DFT results

Calculations on a nitrogen substitutional on carbon (N_C) (site 2 of 4) in Ta₂TiC₃ [Pmmm, #47] (8.33% N doping) with r2SCAN yield an electronic density of states near the Fermi level (within about 0.4 eV) of 0.292 states/eV per atom.
With HSE06, we obtain for neutral antisite molybdenum on the niobium sublattice (Mo_Nb) in TaNbMo₄P₆ [P6̄m2, #187] (supercell of 48 atoms) an electronic density of states near the Fermi level (within about 0.4 eV) of 0.356 states/eV per atom.
With r2SCAN, we obtain for Zn substituting for Ga (9-fold site) in YPd6Ga4 [P-6m2] (1 in 12) an a of 7.276 Å, a cell length c of 3.882 Å, a mean dopant-site bond length (CN = 9) of 2.574 Å and an atomic volume change ΔΩ/Ω0 of -0.105 %.
Calculations on ordered PtS₀.₅Se₁.₅ [P3m1, #156] with r2SCAN+rVV10 yield an electronic density of states near the Fermi level (within about 0.4 eV) of 0.153 states/eV per atom.
With r2SCAN+SOC, we obtain for Nb substituting for Zr in ZrNi4P2 [P42/mnm] (1 in 4) a substitutional energy of 1.36 eV.
With r2SCAN, we obtain for Mg₈Bi [I4/mmm, #139] an a of 9.757 Å and a cell length c of 4.428 Å.
Calculations on Y₂RuIn₃(101̄0) surface [P6₃/mmc, #194] (15.0 Å thick film) with r2SCAN yield an electronic density of states near the Fermi level (within about 0.2 eV) of 0.647 states/eV per atom.
With PBEsol, we obtain for AlSn₅Ge₈Te₁₄ [Cm, #8] (dopants far apart) (remark: doubtful) a defect pairing energy (negative when pairing is favourable) of -0.093 eV.
Calculations on the (010) surface of Sr2Cu [Pnma] (8.6 Å film) with rev-vdW-DF2 yield an electronic density of states near the Fermi level (within about 0.2 eV) of 0.852 states/eV per atom.
With PBEsol, we obtain for ScMnRuSi₂(1 0 0) surface [I4̄m2, #119] (3.9 Å thick film) a γ_surf of 2.19 J/m^2.
With r2SCAN+D3(BJ), we obtain for an arsenic substitutional on bismuth (As_Bi) in Bi₂Ge₃O₉ [P6₃/m, #176] (1/4 substitution) (remark: doubtful) a cell length c of 9.754 Å.
Calculations on the (101) surface of MgSc5Pt4 [P4/mmm] (9.8 Å film) with HSE12s yield an electron work function of 3.81 eV.